Simulation summary

Formula & Symmetry & Case & Functional & Remark & Result \\
\hline
MnNbSi & #189 & double counting: fixed, bands: r2scan, kelvin: 600 & r2SCAN+DMFT at 600 K with a fixed double counting, paramagnetic & - & band gap of the paramagnetic state from DMFT 0.0 eV; largest dynamically screened local magnetic moment along a single axis in the paramagnetic phase (DMFT) 1.00 μB; largest unscreened (instantaneous) local moment along one axis within DMFT 2.18 μB \\
Mo2O5 & Pnna & - & a test of r2SCAN+U's magnetic order (no splitting calculated) & not an altermagnet & average altermagnetic spin splitting (HSE06) 0.000 eV \\
CrGa$_5$ & #2 & - & DFT-r2SCAN & - & E$_f$ 0.01 eV atom⁻¹ \\
Au$_2$Se & #141 & spin-restricted & r2SCAN+rVV10 & - & average volume per atom 21.1 Å³ per atom \\
CaFe$_8$O$_{16}$Zn$_3$ & #5 & (100) surface plane & r2SCAN+U & - & E$_{surf}$ 0.94 J/m^2 \\
O$_3$SrZr & #167 & - & DFT-HSE06 & - & calculated smallest direct gap 5.37 eV \\
Mn$_2$MoSi & #225 & - & r2SCAN with the coupling to phonons & - & r2SCAN Sommerfeld coefficient 5.02 mJ/(mol K²) \\
CNiV & #28 & - & DFT-r2SCAN & - & average volume per atom 9.7 Å³ per atom \\
NiAl3Ge3 & P-3m1 & - & DFT-r2SCAN & - & average volume per atom 19.1 Å³ per atom \\
Co3Rh5 & P63/mmc & - & DFT-r2SCAN & - & mass per unit volume 11.22 g/cm^3; energy above the convex hull of competing phases 68 meV per atom; E$_{coh}$ per atom 5.12 eV atom⁻¹; N(E$_F$) 0.93 per eV per atom \\
Ag$_2$O$_2$Se & #166 & - & DFT-r2SCAN & - & bulk modulus K 43 GPa \\
Sc3BSe6 & P31m & - & r2SCAN+rVV10 & - & calculated smallest direct gap 1.93 eV \\
PSe$_3$Y & #4 & - & r2SCAN+rVV10 & - & average volume per atom 25.6 Å³ per atom \\
tetragonal BCr$_2$ & - & (112) surface plane, spin-restricted & DFT-r2SCAN & - & E$_{surf}$ 3.79 J/m^2 \\
ZrSn2O6 & Pbcn & - & r2SCAN+rVV10 & - & mass per unit volume 6.53 g/cm^3; energy above the convex hull of competing phases 31 meV per atom; E$_{coh}$ per atom 5.87 eV atom⁻¹ \\
N$_4$NbSc$_3$ & #164 & - & DFT-r2SCAN & - & E$_f$ -2.03 eV atom⁻¹ \\